Calculated properties

We ran r²SCAN on strontium metavanadate (space group Pnma) and found that its rms vibrational amplitude of strontium along a single axis at T = 298 K is 0.088 Å, its rms vibrational amplitude of vanadium along a single axis at T = 298 K is 0.072 Å and its rms vibrational amplitude of oxygen along a single axis at T = 298 K is 0.094 Å.

We ran r²SCAN on CaMg2As2 (space group P-3m1) and found that its rms vibrational amplitude of calcium along a single axis at T = 298 K is 0.099 Å, its rms vibrational amplitude of magnesium along a single axis at T = 298 K is 0.096 Å and its rms vibrational amplitude of arsenic along a single axis at T = 298 K is 0.085 Å.

We ran r²SCAN on lutetium molybdate (space group C2/c) and found that its rms vibrational amplitude of lutetium along a single axis at T = 298 K is 0.073 Å, its rms vibrational amplitude of molybdenum along a single axis at T = 298 K is 0.078 Å and its rms vibrational amplitude of oxygen along a single axis at T = 298 K is 0.098 Å.

We ran r2SCAN+rVV10 on Ga2Te5 (space group I4/m) and found that its rms vibrational amplitude of gallium along a single axis at T = 298 K is 0.114 Å and its rms vibrational amplitude of tellurium along a single axis at T = 298 K is 0.113 Å.

When KLi6TaO6 (space group R-3m) is calculated with r²SCAN, the rms vibrational amplitude of potassium along a single axis at T = 298 K is 0.122 Å, the rms vibrational amplitude of lithium along a single axis at T = 298 K is 0.097 Å, the rms vibrational amplitude of tantalum along a single axis at T = 298 K is 0.061 Å and the rms vibrational amplitude of oxygen along a single axis at T = 298 K is 0.080 Å.

When chromium phosphorus tetrasulfide (space group C2/m) is calculated with r2SCAN+rVV10, the rms vibrational amplitude of chromium along a single axis at T = 298 K is 0.091 Å, the rms vibrational amplitude of phosphorus along a single axis at T = 298 K is 0.092 Å and the rms vibrational amplitude of sulfur along a single axis at T = 298 K is 0.104 Å.

When YAuIn (space group P-62m) is calculated with r²SCAN, the rms vibrational amplitude of yttrium along a single axis at T = 298 K is 0.087 Å, the rms vibrational amplitude of gold along a single axis at T = 298 K is 0.094 Å and the rms vibrational amplitude of indium along a single axis at T = 298 K is 0.090 Å.

We ran r2SCAN+rVV10 on Mg2Ga2Se3S2 (space group P-3m1) and found that its rms vibrational amplitude of magnesium along a single axis at T = 298 K is 0.111 Å, its rms vibrational amplitude of gallium along a single axis at T = 298 K is 0.102 Å, its rms vibrational amplitude of selenium along a single axis at T = 298 K is 0.097 Å and its rms vibrational amplitude of sulfur along a single axis at T = 298 K is 0.104 Å.

When nickel(II) perchlorate (space group R-3) is calculated with r2SCAN+rVV10, the rms vibrational amplitude of nickel along a single axis at T = 298 K is 0.098 Å, the rms vibrational amplitude of chlorine along a single axis at T = 298 K is 0.095 Å and the rms vibrational amplitude of oxygen along a single axis at T = 298 K is 0.122 Å.

We ran r²SCAN on RhPS (space group P213) and found that its rms vibrational amplitude of rhodium along a single axis at T = 298 K is 0.050 Å, its rms vibrational amplitude of phosphorus along a single axis at T = 298 K is 0.056 Å and its rms vibrational amplitude of sulfur along a single axis at T = 298 K is 0.058 Å.

We ran r²SCAN on YIn3S6 (space group P21/m) and found that its rms vibrational amplitude of yttrium along a single axis at T = 298 K is 0.089 Å, its rms vibrational amplitude of indium along a single axis at T = 298 K is 0.106 Å and its rms vibrational amplitude of sulfur along a single axis at T = 298 K is 0.096 Å.

We ran r2SCAN+rVV10 on Rb2ZnGeSe4 (space group I-42m) and found that its rms vibrational amplitude of rubidium along a single axis at T = 298 K is 0.136 Å, its rms vibrational amplitude of zinc along a single axis at T = 298 K is 0.128 Å, its rms vibrational amplitude of germanium along a single axis at T = 298 K is 0.107 Å and its rms vibrational amplitude of selenium along a single axis at T = 298 K is 0.115 Å.

We ran r²SCAN on Sc4C3 (space group I-43d) and found that its rms vibrational amplitude of scandium along a single axis at T = 298 K is 0.067 Å and its rms vibrational amplitude of carbon along a single axis at T = 298 K is 0.085 Å.

When Ba2HOAt (space group C2/m) is calculated with r2SCAN+rVV10, the rms vibrational amplitude of barium along a single axis at T = 298 K is 0.115 Å, the rms vibrational amplitude of oxygen along a single axis at T = 298 K is 0.121 Å, the rms vibrational amplitude of hydrogen along a single axis at T = 298 K is 0.178 Å and the rms vibrational amplitude of astatine along a single axis at T = 298 K is 0.143 Å.

When europium(II) tetraborate (space group Pmn2_1) is calculated with r²SCAN, the rms vibrational amplitude of europium along a single axis at T = 298 K is 0.075 Å, the rms vibrational amplitude of boron along a single axis at T = 298 K is 0.058 Å and the rms vibrational amplitude of oxygen along a single axis at T = 298 K is 0.063 Å.

When La2AgS4 (space group P2_1/c) is calculated with r²SCAN, the rms vibrational amplitude of silver along a single axis at T = 298 K is 0.158 Å, the rms vibrational amplitude of lanthanum along a single axis at T = 298 K is 0.098 Å and the rms vibrational amplitude of sulfur along a single axis at T = 298 K is 0.109 Å.

We ran r²SCAN on Ba2H3I (space group P-3m1) and found that its rms vibrational amplitude of barium along a single axis at T = 298 K is 0.113 Å, its rms vibrational amplitude of hydrogen along a single axis at T = 298 K is 0.188 Å and its rms vibrational amplitude of iodine along a single axis at T = 298 K is 0.132 Å.

When Cs2PtH6 (space group Fm-3m) is calculated with r²SCAN, the rms vibrational amplitude of cesium along a single axis at T = 298 K is 0.177 Å, the rms vibrational amplitude of platinum along a single axis at T = 298 K is 0.155 Å and the rms vibrational amplitude of hydrogen along a single axis at T = 298 K is 0.220 Å.

When CaZnP (space group C2/m) is calculated with r²SCAN, the rms vibrational amplitude of calcium along a single axis at T = 298 K is 0.098 Å, the rms vibrational amplitude of zinc along a single axis at T = 298 K is 0.098 Å and the rms vibrational amplitude of phosphorus along a single axis at T = 298 K is 0.090 Å.

When BiAlSe (space group P2_1/m) is calculated with r2SCAN+rVV10, the rms vibrational amplitude of bismuth along a single axis at T = 298 K is 0.172 Å, the rms vibrational amplitude of aluminum along a single axis at T = 298 K is 0.137 Å and the rms vibrational amplitude of selenium along a single axis at T = 298 K is 0.135 Å.

We ran r²SCAN on SrCaGaGeN (space group P21/m) and found that its rms vibrational amplitude of strontium along a single axis at T = 298 K is 0.096 Å, its rms vibrational amplitude of calcium along a single axis at T = 298 K is 0.093 Å, its rms vibrational amplitude of gallium along a single axis at T = 298 K is 0.090 Å, its rms vibrational amplitude of germanium along a single axis at T = 298 K is 0.097 Å and its rms vibrational amplitude of nitrogen along a single axis at T = 298 K is 0.096 Å.

We ran r²SCAN on ordered Cd0.5Zn0.5S (space group I-42d) and found that its rms vibrational amplitude of cadmium along a single axis at T = 298 K is 0.120 Å, its rms vibrational amplitude of zinc along a single axis at T = 298 K is 0.110 Å and its rms vibrational amplitude of sulfur along a single axis at T = 298 K is 0.101 Å.

When Li2Sr6Cr2ON8 (space group P-1) is calculated with r²SCAN, the rms vibrational amplitude of lithium along a single axis at T = 298 K is 0.103 Å, the rms vibrational amplitude of strontium along a single axis at T = 298 K is 0.089 Å, the rms vibrational amplitude of chromium along a single axis at T = 298 K is 0.065 Å, the rms vibrational amplitude of oxygen along a single axis at T = 298 K is 0.116 Å and the rms vibrational amplitude of nitrogen along a single axis at T = 298 K is 0.089 Å.

We ran r2SCAN+rVV10 on CrMoS4 (space group P-6m2) and found that its rms vibrational amplitude of chromium along a single axis at T = 298 K is 0.080 Å, its rms vibrational amplitude of molybdenum along a single axis at T = 298 K is 0.068 Å and its rms vibrational amplitude of sulfur along a single axis at T = 298 K is 0.083 Å.

When CaRu2O6 (space group P-31m) is calculated with r²SCAN, the rms vibrational amplitude of calcium along a single axis at T = 298 K is 0.087 Å, the rms vibrational amplitude of ruthenium along a single axis at T = 298 K is 0.068 Å and the rms vibrational amplitude of oxygen along a single axis at T = 298 K is 0.087 Å.

We ran r²SCAN on BaVTeO6 (space group P-31c) and found that its rms vibrational amplitude of barium along a single axis at T = 298 K is 0.100 Å, its rms vibrational amplitude of vanadium along a single axis at T = 298 K is 0.080 Å, its rms vibrational amplitude of tellurium along a single axis at T = 298 K is 0.074 Å and its rms vibrational amplitude of oxygen along a single axis at T = 298 K is 0.098 Å.

When tetragonal tungsten monoboride is calculated with r²SCAN, the rms vibrational amplitude of tungsten along a single axis at T = 298 K is 0.044 Å and the rms vibrational amplitude of boron along a single axis at T = 298 K is 0.062 Å.

When Rb4PbO4 (space group P-1) is calculated with r²SCAN, the rms vibrational amplitude of rubidium along a single axis at T = 298 K is 0.150 Å, the rms vibrational amplitude of lead along a single axis at T = 298 K is 0.110 Å and the rms vibrational amplitude of oxygen along a single axis at T = 298 K is 0.151 Å.

When Sr6MnIn(BO3)6 (space group P-1) is calculated with r2SCAN+U, the rms vibrational amplitude of strontium along a single axis at T = 298 K is 0.083 Å, the rms vibrational amplitude of manganese along a single axis at T = 298 K is 0.067 Å, the rms vibrational amplitude of indium along a single axis at T = 298 K is 0.069 Å, the rms vibrational amplitude of boron along a single axis at T = 298 K is 0.076 Å and the rms vibrational amplitude of oxygen along a single axis at T = 298 K is 0.090 Å.

We ran r²SCAN on NiMnSe2 (space group P-3m1) and found that its rms vibrational amplitude of nickel along a single axis at T = 298 K is 0.095 Å, its rms vibrational amplitude of manganese along a single axis at T = 298 K is 0.104 Å and its rms vibrational amplitude of selenium along a single axis at T = 298 K is 0.087 Å.

We ran r²SCAN on Mn3Co4Ga (space group I4/mmm) and found that its rms vibrational amplitude of manganese along a single axis at T = 298 K is 0.059 Å, its rms vibrational amplitude of cobalt along a single axis at T = 298 K is 0.061 Å and its rms vibrational amplitude of gallium along a single axis at T = 298 K is 0.064 Å.

We ran r²SCAN on MnCo6Al5 (space group Cmmm) and found that its rms vibrational amplitude of manganese along a single axis at T = 298 K is 0.058 Å, its rms vibrational amplitude of cobalt along a single axis at T = 298 K is 0.060 Å and its rms vibrational amplitude of aluminum along a single axis at T = 298 K is 0.063 Å.